When yttrium-doped Hf₀.₅Zr₀.₅O₂ in the polar Pca2_1 phase, Y on 6.25% of cation sites with compensating V_O on 1.56% of O sites (film orientation (111), biaxial strain +2%, one Hf₁₅Zr₁₅Y₂O₆₃ SQS, switching path: uniform, polar ↔ spacer layer swap) is calculated with PBEsol (remark: not checked against measurements), the activation barrier for ferroelectric switching is 26.3 meV per formula unit, the end-point energy difference of the switching path (final minus initial) at fixed dopant arrangement is 9.1 meV per formula unit and the spontaneous polarisation along c, taken as half the switched charge is 43.2 μC cm⁻².
We ran PBEsol on wurtzite-structure GaN containing 16.7 at.% magnesium and 16.7 at.% zirconium relative to total cations (stress-free, single Ga₃₂Mg₈Zr₈N₄₈ special quasirandom structure, collective polarization reversal through the hexagonal-BN-like intermediate) (remark: not checked against measurements) and found that its activation barrier for ferroelectric switching is 211.2 meV per formula unit, its end-point energy difference of the switching path (final minus initial) at fixed dopant arrangement is -1.2 meV per formula unit and its spontaneous polarisation along c, taken as half the switched charge is 118.8 μC cm⁻².
When Hf₀.₅Zr₀.₅O₂:(Ga,F) in the polar Pca2₁ phase, 3.12% cation-site Ga and 1.56% anion-site F (no applied stress, one quasirandom Zr₁₆Hf₁₅GaO₆₃F supercell, single-domain homogeneous reversal, Pbcm-mediated, O crossing from one side of the cation planes to the other) is calculated with HSE06 on r2SCAN+rVV10 geometries (remark: not checked against measurements), the activation barrier for ferroelectric switching is 171.1 meV per formula unit.
When calcium-doped HfO₂ in the polar Pca2_1 phase, Ca on 3.12% of cation sites with compensating V_O on 1.56% of O sites (biaxially strained (-1%) (001) film, single Hf₃₁CaO₆₃ SQS, coherent polarization reversal through the tetragonal structure) is calculated with HSE06 on r2SCAN+rVV10 geometries (remark: not checked against measurements), the activation barrier for ferroelectric switching is 62.6 meV per formula unit.
When polar orthorhombic (Pca21) ZrO2 with Sc on 6.25% of the cation sites and compensating vacancies on 1.56% of the O sites ((001) film at -1% biaxial strain, one quasi-random Zr30Sc2O63 cell, uniform polarization reversal through the tetragonal structure) is calculated with r2SCAN+rVV10 (remark: not checked against measurements), the activation barrier for ferroelectric switching is 31.3 meV per formula unit, the end-point energy difference of the switching path (final minus initial) at fixed dopant arrangement is 4.5 meV per formula unit and the spontaneous polarisation along c, taken as half the switched charge is 52.7 μC cm⁻².
We ran HSE06 on r2SCAN+rVV10 geometries on Hf₀.₅Zr₀.₅O₂:(Ga,F) in the polar Pca2₁ phase, 6.25% cation-site Ga and 3.12% anion-site F (zero stress, single Hf₁₅Zr₁₅Ga₂O₆₂F₂ SQS, homogeneous polarization switching via the tetragonal phase) (remark: not checked against measurements; the tetragonal structure is distorted) and found that its activation barrier for ferroelectric switching is 48.2 meV per formula unit.
When wurtzite-structure Al₀.₆₇Sc₀.₃₃N containing 4.17 at.% calcium and 4.17 at.% silicon relative to total cations (no applied stress, one quasirandom Al₂₈Sc₁₆Si₂Ca₂N₄₈ supercell, lowest-energy route found for polarity inversion of 48 f.u., path unconstrained) is calculated with LDA (remark: not checked against measurements), the activation barrier for ferroelectric switching is 58.2 meV per formula unit.
When polar orthorhombic HfO₂ (space group Pca2_1) with 12.5% of the cations replaced by Ga and 12.5% by Nb (no applied stress, one quasirandom Hf₂₄Ga₄Nb₄O₆₄ supercell, lowest-energy route found for polarity inversion of 32 f.u., path unconstrained) is calculated with HSE06 on r2SCAN+rVV10 geometries (remark: not checked against measurements; the saddle is unconfirmed), the activation barrier for ferroelectric switching is 4.0 meV per formula unit.
We ran r²SCAN on wurtzite AlN doped with 33.3% Y on the cation sites (no applied stress, one quasirandom Al₃₂Y₁₆N₄₈ supercell, lowest-energy route found for polarity inversion of 48 f.u., path unconstrained) (remark: not checked against measurements) and found that its activation barrier for ferroelectric switching is 23.8 meV per formula unit.
We ran HSE06 on r2SCAN+rVV10 geometries on ZrO₂:(Ga,F) in the polar Pca2₁ phase, 3.12% cation-site Ga and 1.56% anion-site F (zero stress, single Zr₃₁GaO₆₃F SQS, homogeneous polarization switching via the tetragonal phase) (remark: not checked against measurements) and found that its activation barrier for ferroelectric switching is 35.0 meV per formula unit.
When wurtzite-structure GaN containing 12.5 at.% magnesium and 12.5 at.% titanium relative to total cations (stress-free, single Ga₃₆Mg₆Ti₆N₄₈ special quasirandom structure, collective polarization reversal through the hexagonal-BN-like intermediate) is calculated with r²SCAN (remark: not checked against measurements), the activation barrier for ferroelectric switching is 302.2 meV per formula unit, the end-point energy difference of the switching path (final minus initial) at fixed dopant arrangement is -0.3 meV per formula unit and the spontaneous polarisation along c, taken as half the switched charge is 128.6 μC cm⁻².
We ran PBEsol on calcium-doped ZrO₂ in the polar Pca2_1 phase, Ca on 3.12% of cation sites with compensating V_O on 1.56% of O sites ((001) film biaxially strained by -2%, one Zr₃₁CaO₆₃ SQS, P reversal in 32 f.u., lowest path found, path unconstrained) (remark: not checked against measurements) and found that its activation barrier for ferroelectric switching is 24.0 meV per formula unit.
When polar orthorhombic (Pca21) HfO2 with Ca on 3.12% of the cation sites and compensating vacancies on 1.56% of the O sites (stress-free, one quasi-random Hf31CaO63 cell, lowest unconstrained path found for polarization reversal in 32 formula units) is calculated with r²SCAN (remark: not checked against measurements), the activation barrier for ferroelectric switching is 60.3 meV per formula unit.
We ran HSE06 on r2SCAN+rVV10 geometries on wurtzite Al₀.₆₇Sc₀.₃₃N doped with 4.17% Gd on the cation sites (stress-free, single Al₃₀Sc₁₆Gd₂N₄₈ special quasirandom structure, collective polarization reversal through the hexagonal-BN-like intermediate) (remark: not checked against measurements) and found that its activation barrier for ferroelectric switching is 96.6 meV per formula unit.
When wurtzite GaN doped with 16.7% Gd on the cation sites ((0001) film biaxially strained by +3%, one Ga₄₀Gd₈N₄₈ SQS, P reversal in 48 f.u., lowest path found, path unconstrained) is calculated with r²SCAN (remark: not checked against measurements), the activation barrier for ferroelectric switching is 71.9 meV per formula unit.
When wurtzite GaN with O on 6.25% of the anion sites and compensating vacancies on 2.08% of the cation sites (stress-free, Ga47N45O3 cell, uniform polarization reversal through the layered hexagonal structure) is calculated with LDA (remark: not checked against measurements), the activation barrier for ferroelectric switching is 446.1 meV per formula unit and the end-point energy difference of the switching path (final minus initial) at fixed dopant arrangement is 0.0 meV per formula unit.
We ran HSE06 on r2SCAN+rVV10 geometries on wurtzite GaN doped with 25% Sc on the cation sites ((0001) film biaxially strained by -2%, one Ga₃₆Sc₁₂N₄₈ SQS, P reversal in 48 f.u., lowest path found, path unconstrained) (remark: not checked against measurements) and found that its activation barrier for ferroelectric switching is 93.1 meV per formula unit.
We ran HSE06 on r2SCAN+rVV10 geometries on scandium-doped Hf₀.₅Zr₀.₅O₂ in the polar Pca2_1 phase, Sc on 6.25% of cation sites with compensating V_O on 1.56% of O sites (biaxially strained (-2%) (001) film, single Hf₁₅Zr₁₅Sc₂O₆₃ SQS, coherent polarization reversal through the tetragonal structure) (remark: not checked against measurements) and found that its activation barrier for ferroelectric switching is 44.2 meV per formula unit.
We ran LDA on polar orthorhombic (Pca21) ZrO2 with Ga on 3.12% of the cation sites and Nb on 3.12% of the cation sites (stress-free, one quasi-random Zr30GaNbO64 cell, uniform polarization reversal with oxygen crossing the cation planes, through Pbcm) (remark: not checked against measurements) and found that its activation barrier for ferroelectric switching is 125.1 meV per formula unit, its end-point energy difference of the switching path (final minus initial) at fixed dopant arrangement is -0.8 meV per formula unit and its spontaneous polarisation along c, taken as half the switched charge is 68.5 μC cm⁻².
We ran PBEsol on charge-compensated Y/Sc co-doped polar orthorhombic ZrO₂ (Pca2_1) with Y on 3.12% and Sc on 3.12% of cation sites and vacancies on 1.56% of O sites (no applied stress, one quasirandom Zr₃₀YScO₆₃ supercell, lowest-energy route found for polarity inversion of 32 f.u., path unconstrained) (remark: not checked against measurements) and found that its activation barrier for ferroelectric switching is 27.3 meV per formula unit.
When polar orthorhombic (Pca21) HfO2 with Nb on 12.5% of the cation sites and N on 6.25% of the anion sites (stress-free, one quasi-random Hf28Nb4O60N4 cell, uniform polarization reversal with the polar and spacer layers swapping roles) is calculated with r²SCAN (remark: not checked against measurements), the activation barrier for ferroelectric switching is 68.6 meV per formula unit, the end-point energy difference of the switching path (final minus initial) at fixed dopant arrangement is 36.0 meV per formula unit and the spontaneous polarisation along c, taken as half the switched charge is 52.8 μC cm⁻².
We ran r2SCAN+rVV10 on wurtzite AlN with Ca on 16.7% of the cation sites and Ti on 16.7% of the cation sites (stress-free, one quasi-random Al32Ca8Ti8N48 cell, lowest unconstrained path found for polarization reversal in 48 formula units) (remark: not checked against measurements) and found that its activation barrier for ferroelectric switching is 61.0 meV per formula unit.
When polar orthorhombic (Pca21) Hf0.5Zr0.5O2 with Mn on 3.12% of the cation sites and compensating vacancies on 1.56% of the O sites (stress-free, one quasi-random Zr16Hf15MnO63 cell, lowest unconstrained path found for polarization reversal in 32 formula units) is calculated with LDA (remark: not checked against measurements), the activation barrier for ferroelectric switching is 40.7 meV per formula unit.
When boron-doped Hf₀.₅Zr₀.₅O₂ in the polar Pca2_1 phase, B on 12.5% of cation sites with compensating V_O on 3.12% of O sites (no applied stress, one quasirandom Hf₁₄Zr₁₄B₄O₆₂ supercell, lowest-energy route found for polarity inversion of 32 f.u., path unconstrained) is calculated with r²SCAN (remark: not checked against measurements), the activation barrier for ferroelectric switching is 62.9 meV per formula unit.
When gadolinium-doped ZrO₂ in the polar Pca2_1 phase, Gd on 6.25% of cation sites with compensating V_O on 1.56% of O sites ((001)-oriented film at +3% epitaxial strain, biaxial, one Zr₃₀Gd₂O₆₃ special quasirandom structure, uniform switching through the Pbcm phase, oxygen ions passing through the cation planes) is calculated with LDA (remark: not checked against measurements), the activation barrier for ferroelectric switching is 137.6 meV per formula unit, the end-point energy difference of the switching path (final minus initial) at fixed dopant arrangement is 12.0 meV per formula unit and the spontaneous polarisation along c, taken as half the switched charge is 68.9 μC cm⁻².
We ran r2SCAN+rVV10 on HfO₂, polar orthorhombic phase (Pca21) (-2% biaxially strained (001) film, homogeneous polarization reversal by polar/spacer layer interchange) (remark: not checked against measurements) and found that its activation barrier for ferroelectric switching is 90.6 meV per formula unit and its spontaneous polarisation along c, taken as half the switched charge is 60.4 μC cm⁻².
We ran r2SCAN+rVV10 on polar orthorhombic Hf₀.₅Zr₀.₅O₂ (space group Pca2_1) with 12.5% of the cations replaced by Lu and 12.5% by Nb (no applied stress, one quasirandom Hf₁₂Zr₁₂Lu₄Nb₄O₆₄ supercell, single-domain homogeneous reversal, Pbcm-mediated, O crossing from one side of the cation planes to the other) (remark: not checked against measurements) and found that its activation barrier for ferroelectric switching is 134.1 meV per formula unit, its end-point energy difference of the switching path (final minus initial) at fixed dopant arrangement is 0.1 meV per formula unit and its spontaneous polarisation along c, taken as half the switched charge is 66.7 μC cm⁻².
We ran PBEsol on charge-compensated La/Si co-doped polar orthorhombic Hf₀.₅Zr₀.₅O₂ (Pca2_1) with La on 6.25% and Si on 3.12% of cation sites and vacancies on 1.56% of O sites (no applied stress, one quasirandom Zr₁₅Hf₁₄La₂SiO₆₃ supercell, single-domain homogeneous reversal, Pbcm-mediated, O crossing from one side of the cation planes to the other) (remark: not checked against measurements; includes an atom's hop to another site) and found that its activation barrier for ferroelectric switching is 130.9 meV per formula unit, its end-point energy difference of the switching path (final minus initial) at fixed dopant arrangement is 3.6 meV per formula unit and its spontaneous polarisation along c, taken as half the switched charge is 71.2 μC cm⁻².
When polar orthorhombic ZrO₂ (space group Pca2_1) with 6.25% of the cations replaced by Y and 6.25% by Nb (film orientation (001), biaxial strain -2%, one Zr₂₈Y₂Nb₂O₆₄ SQS, switching path: uniform, polar ↔ spacer layer swap) is calculated with r2SCAN+rVV10 (remark: not checked against measurements), the activation barrier for ferroelectric switching is 38.8 meV per formula unit, the end-point energy difference of the switching path (final minus initial) at fixed dopant arrangement is -1.6 meV per formula unit and the spontaneous polarisation along c, taken as half the switched charge is 60.2 μC cm⁻².
When polar orthorhombic Hf₀.₅Zr₀.₅O₂ (space group Pca2_1) with 12.5% of the cations replaced by Al and 12.5% by Ta (no applied stress, one quasirandom Hf₁₂Zr₁₂Al₄Ta₄O₆₄ supercell, single-domain homogeneous reversal, Pbcm-mediated, O crossing from one side of the cation planes to the other) is calculated with PBEsol (remark: not checked against measurements), the activation barrier for ferroelectric switching is 142.7 meV per formula unit, the end-point energy difference of the switching path (final minus initial) at fixed dopant arrangement is 2.8 meV per formula unit and the spontaneous polarisation along c, taken as half the switched charge is 80.6 μC cm⁻².
When polar orthorhombic (Pca21) Hf0.5Zr0.5O2 with Ca on 3.12% of the cation sites and compensating vacancies on 1.56% of the O sites ((001) film at -2% biaxial strain, one quasi-random Zr16Hf15CaO63 cell, lowest unconstrained path found for polarization reversal in 32 formula units) is calculated with r2SCAN+rVV10 (remark: not checked against measurements; the path passes a structure below both polar states), the activation barrier for ferroelectric switching is 30.6 meV per formula unit.
When Ce-alloyed polar Pca2₁ Hf₀.₅Zr₀.₅O₂ with Ce on 6.25% of cation sites (biaxially strained (0%) (111) film, single Hf₁₅Zr₁₅Ce₂O₆₄ SQS, coherent polarization reversal through the tetragonal structure) is calculated with r2SCAN+rVV10 (remark: not checked against measurements), the activation barrier for ferroelectric switching is 52.1 meV per formula unit, the end-point energy difference of the switching path (final minus initial) at fixed dopant arrangement is 3.0 meV per formula unit, the spontaneous polarisation along c, taken as half the switched charge is 51.5 μC cm⁻² and the projection of the spontaneous electric polarisation onto the film normal is 30.0 μC cm⁻².